Calculated properties

Crystal	Space group	Functional	Spontaneous polarization [μC/cm²]
ordered Sr0.25Ca0.75HfO3	R3c, no. 161	r²SCAN, at 0 K, by one route	35.6